At the PBEsol level, tetragonal AuNi2In [I-4m2] shows a bulk modulus of 168 GPa.

At the HISS level, rhombohedral Mg4SnSe2Te3 [R3m] shows a calculated Eg^dir of 1.838 eV and an orientationally averaged effective hole mass (harmonic average) of 0.472 m₀.

According to LDA, monoclinic Se2Cl [C2/m] (remark: without LO-TO splitting) has a maximum zone-center phonon frequency (no LO-TO splitting) of 275 1/cm.

According to PET-OMAD-S (machine-learned potential), orthorhombic Sc2ZrN [Immm] (remark: without LO-TO splitting) has a maximum zone-center phonon frequency (no LO-TO splitting) of 528 1/cm.

At the PBEsol level, tetragonal CaInAlTe4 [P4/nbm] (remark: doubtful) shows a mean high-frequency relative permittivity of 10.72, a lattice thermal conductivity at 300 K, averaged over x, y and z of 1.426 W/(m K), a lattice contribution to the thermal conductivity normal to the c axis at 300 K of 1.128 W/(m K), a lattice thermal conductivity parallel to c (300 K) of 2.022 W/(m K), a Tr(κL)/3 at 300 K with zero isotopic mass variance of 1.437 W/(m K) and a directionally averaged long-wavelength refractive index of 3.275.

According to PBEsol, NbVN2 [P3m1] has a bulk modulus of 245 GPa.

At the PET-OMAD-S (machine-learned potential) level, tetragonal Au2AgIn2Sn [P-4m2] (-2.25% biaxial strain in the (001) plane, other dimensions held) shows a minimum optical phonon frequency ω_min at the Γ point (imaginary modes negative) of 38.55 1/cm.

At the r2SCAN level, monoclinic Cs2Hg2Br2ICl3 [Pm] shows a formation energy per atom of -1.32 eV/atom.

According to HSE06, tetragonal Rh2PtSn [P4/mmm] has a minimum optical phonon frequency ω_min at the Γ point (imaginary modes negative) of 120.9 1/cm.

At the LDA level, ScZn2SbO6 [R3] (+2.4% uniaxial strain along [0001]) shows a strain energy of 3.734 meV atom⁻¹ and a σ_uniaxial (tensile > 0) of 4.640 GPa.

At the MACE-MPA-0 (machine-learned potential) level, Cd4Zn2S3Se3 [P3m1] shows a polycrystalline shear modulus in the Voigt-Reuss-Hill approximation of 16.51 GPa, a polycrystalline Young's modulus (Hill) of 44.48 GPa, an elastic constant C11 of 69.02 GPa, an elastic constant C12 of 39.22 GPa, an elastic constant C13 of 31.71 GPa and an elastic constant C33 of 93.08 GPa.

At the PET-MAD-S 1.6 (machine-learned potential) level, cubic TaNi2Al [Fm-3m] (-0.5% biaxial strain in the (001) plane) shows an atomic volume of 13.0 Å³ per atom.

At the HSE12s level, orthorhombic FeMn3B2 [Fmm2] shows an atomic volume of 8.3 Å³ per atom.

According to LDA, RhCu2Ga [P4/mmm] (+1% uniaxial strain along [110]) has an atomic volume of 12.3 Å³ per atom.

At the PBEsol level, rhombohedral Pb5ZnS3Se3 [R3] shows a formation energy per atom of -0.38 eV/atom.

According to GFN1-xTB (tight binding), orthorhombic SiGe5 [Imm2] has an atomic volume of 23.9 Å³ per atom.

At the HSE06 level, tetragonal HfZr2Ni [P4/mmm] shows a bulk modulus of 119 GPa.

At the r2SCAN level, trigonal BaZnOSe [P3m1] shows a density of 5.386 g/cc, a mean distance to the closest neighbouring atom of 2.216 angstrom, a unit-cell edge length a of 4.148 angstrom, a length of lattice vector c of 6.159 angstrom and a Se-site bond length averaged over the 3 nearest neighbours of 2.550 angstrom.

According to Stillinger-Weber (force field), orthorhombic CdZnHg2STe3 [Amm2] (-0.8% biaxial strain in the (001) plane) has an atomic volume of 29.8 Å³ per atom.

At the SevenNet-0 (machine-learned potential) level, tetragonal NdIrSi3 [I4mm] shows a minimum optical phonon frequency ω_min at the Γ point (imaginary modes negative) of 71.40 1/cm.

At the HSE06 level, cubic Ba2GaTaO6 [Fm-3m] shows a polycrystalline Poisson's ratio ν (Hill average) of 0.274, a longitudinal sound velocity vl (polycrystalline) of 6.096 km/s, an isotropic aggregate VS of 3.402 km/s and a ΘD (elastic) of 479.2 K.

At the r2SCAN+SOC level, orthorhombic In4GaPAs4 [Imm2] (-2.4% uniaxial strain along [010], other dimensions held) shows a calculated electronic band gap of 0.30 eV.

According to r2SCAN, Sc6Co3InGa2 [Cmmm] (remark: doubtful) has a polycrystalline shear modulus in the Voigt-Reuss-Hill approximation of 57.60 GPa, a polycrystalline Young's modulus (Hill) of 142.0 GPa, a highest Γ-point phonon frequency of the simulation cell of 270.3 1/cm, a ΔE_mix vs. P4/mmm Sc2CoIn and P4/mmm Sc2CoGa of 12.53 meV atom⁻¹, a polycrystalline Poisson's ratio ν (Hill average) of 0.233 and a longitudinal sound velocity vl (polycrystalline) of 5.526 km/s.

According to rVV10, monoclinic NbWSe4 [P2/m] has a bulk modulus of 44 GPa.